Calculated properties

TmMn2Ge2 (I4/mmm), +1.5% biaxial strain in the (110) plane by DFT-PBEsol -> magnetic moment 1.1 μB per atom
Co₄TaGe₆ (I4̄2m) by rVV10 -> computed band gap 0.0 eV
AgMgCl₃ (P2₁/m) by DFT-PBEsol -> formation energy -1.3 eV per atom
Ba₄Ge₂N₄Br₂ICl (P1) by DFT-PBEsol (remark: doubtful) -> hole mass (harmonic mean over directions) 2.202 m_e